DFT results

We ran DFT-r2SCAN on the •C≡Si3 defect near the SiO2/4H-SiC(11-20) interface (site 0.9 Å into 4H-SiC from slab interface 2) (remark: one site in one model; the same calculation in HSE06 failed its lab check) and found that its transition level above valence band of 4H-SiC (0/-1) is 1.57 eV.